First-principles data

crystal & system & method & remark & result \\
\hline
clean W(110) surface & reaction [CH3S]* + HfCp(NMe2)3 → NMe2* + [CH3S]Hf(C5H5)(NMe2)2 (HfCp(NMe2)3 = (cyclopentadienyl)tris(dimethylamido)hafnium) at a full inhibitor layer of methanethiol (bound by MeSH → CH3S* + ½ H2; 8.1 per nm²), 1.48 nm² cell & rev-vdW-DF2//r2SCAN+rVV10 & not checked against measurements; from a constrained structure, not a true saddle & transition-state energy (relative to the separated reactants) 5.19 eV; activation barrier (from the adsorbed state) 5.81 eV \\
a-SiO$_{2}$ (4.1 OH/nm²) & reaction O-[C3H9Si]* + Hf(NO3)4 → O-Hf(NO3)3* + [C3H9Si]NO3 at a full inhibitor layer of (dimethylamino)trimethylsilane (bound by SiMe3(NMe2) + H* → SiC3H9* + C2H7N; 2.8 per nm²), less one molecule per cell,, 1.45 nm² cell & ωB97M-V//r2SCAN+rVV10 & not checked against measurements; one patch of a glass that a learned potential made; the slab has a lower form & transition-state energy (relative to the separated reactants) 0.80 eV; activation barrier (from the adsorbed state) 1.88 eV; reaction energy (from the separated reactants to the adsorbed products) -0.60 eV; reaction energy (from the separated reactants to the separated products) -0.18 eV \\
a-TiO$_{2}$ (4.1 OH/nm²) & reaction O-H* + MoCl5 → O-MoCl4* + HCl at a full inhibitor layer of butanethiol (bound by BuSH + OH* → C4H9S* + H2O; 2.7 per nm²), less one molecule per cell,, 1.46 nm² cell & HSE06-D3(BJ)//r2SCAN+rVV10 & not checked against measurements; from a constrained structure, not a true saddle; one patch of a glass that a learned potential made; the true top may be higher & transition-state energy (relative to the separated reactants) -0.51 eV; activation barrier (from the adsorbed state) 1.46 eV; shift of the transition-state energy by the inhibitor (inhibited less uninhibited surface, each at its best site) 0.61 eV \\
bare Ru(0001) & reaction MoCl5 → MoCl4* + Cl* at a full inhibitor layer of trimethoxy(propyl)silane (bound by Si(nPr)(OMe)3 → SiC6H15O3* + ½ H2; 1.9 per nm²), 1.57 nm² cell & r2SCAN+rVV10 & not checked against measurements; an unconfirmed saddle; the inhibitors move aside, over an unknown barrier & transition-state energy (relative to the separated reactants) -4.48 eV; activation barrier (from the adsorbed state) 0.12 eV; shift of the transition-state energy by the inhibitor (inhibited less uninhibited surface, each at its best site) 1.34 eV \\
a-Al$_{2}$O$_{3}$ (7.2 OH/nm²) & reaction MoO2Br2 → MoO2Br* + Br* at a full inhibitor layer of acetylacetone (enol) (bound by Hacac + OH* → C5H7O2* + H2O; 3.6 per nm²), less one molecule per cell,, 1.11 nm² cell & optB88-vdW//r2SCAN+rVV10 & not checked against measurements; from a constrained structure, not a true saddle; one patch of a glass that a learned potential made; the slab has a lower form & transition-state energy (relative to the separated reactants) 0.00 eV; activation barrier (from the adsorbed state) 1.07 eV; shift of the transition-state energy by the inhibitor (inhibited less uninhibited surface, each at its best site) 0.35 eV \\
non-crystalline Si$_{3}$N$_{4}$ with 4.3 surface NH$_{2}$ and 4.3 surface NH per square nanometer & reaction N-H* + Ru(tmm)(CO)3 → N-Ru(CO)3(tmm·H)* (Ru(tmm)(CO)3 = tricarbonyl(trimethylenemethane)ruthenium) at a full inhibitor layer of acetylacetone (enol) (bound by Hacac + NH2* → C5H7O2* + NH3; 3.4 per nm²), less one molecule per cell,, 1.16 nm² cell & ωB97M-V//r2SCAN+rVV10 & not checked against measurements; its edge-sharing tetrahedra may be unusually reactive; one patch of a glass that a learned potential made; the slab has a lower form & transition-state energy (relative to the separated reactants) 2.32 eV; activation barrier (from the adsorbed state) 3.03 eV; shift of the transition-state energy by the inhibitor (inhibited less uninhibited surface, each at its best site) 1.77 eV \\
a-HfO$_{2}$ (6.7 OH/nm²) & reaction [C2H5O]* + Ru(EtCp)2 → EtCp* + [C2H5O]Ru(EtCp) (Ru(EtCp)2 = bis(ethylcyclopentadienyl)ruthenium) at a full inhibitor layer of ethanol (bound by EtOH + OH* → C2H5O* + H2O; 5.9 per nm²), less one molecule per cell,, 1.19 nm² cell & r2SCAN+rVV10 & not checked against measurements; from a constrained structure, not a true saddle; one patch of a glass that a learned potential made & transition-state energy (relative to the separated reactants) 4.58 eV; activation barrier (from the adsorbed state) 5.48 eV \\
clean Cu(111) surface & reaction Si2Cl6 → Si(SiCl3)Cl2* + Cl* at a full inhibitor layer of butanethiol (bound by BuSH → C4H9S* + ½ H2; 6.1 per nm²), 1.48 nm² cell & rev-vdW-DF2//r2SCAN+rVV10 & not checked against measurements; a surface atom is drawn up, over an unknown barrier; from a constrained structure, not a true saddle; its electronic state is in doubt & transition-state energy (relative to the separated reactants) 2.11 eV; activation barrier (from the adsorbed state) 2.45 eV; shift of the transition-state energy by the inhibitor (inhibited less uninhibited surface, each at its best site) 1.85 eV \\
bare TiN(100) surface & reaction [C6H5N]H* + Hf(NMe2)4 → [C6H5N]Hf(NMe2)3* + HNMe2 (Hf(NMe2)4 = tetrakis(dimethylamido)hafnium) at a full inhibitor layer of aniline (bound by aniline → C6H6N* + ½ H2; 4.5 per nm²), less one molecule per cell,, 1.78 nm² cell & optB88-vdW//r2SCAN+rVV10 & not checked against measurements; from a constrained structure, not a true saddle & transition-state energy (relative to the separated reactants) 0.51 eV; activation barrier (from the adsorbed state) 1.41 eV \\
hydrogenated a-SiCN containing 39 atom % H (Si$_{36}$N$_{22}$C$_{28}$H$_{54}$ supercell) & reaction Si-N + H2S → Si-SH + H-N of one molecule with one Si-N bond, at one 1.75 Å bond picked as typical, with the attacked Si bonded to 1 N and 3 C, and the leaving N to 3 Si at angles of 119° and 143° to the bond & rev-vdW-DF2 on r2SCAN+rVV10 geometries & barely checked against measurements; the glass is a bond-switching model; probably about 0.2 eV too low, to judge by coupled cluster on molecules & transition-state energy (relative to the free gas and the empty glass) 1.94 eV; activation barrier (from the molecule's lowest state beside the bond) 2.13 eV \\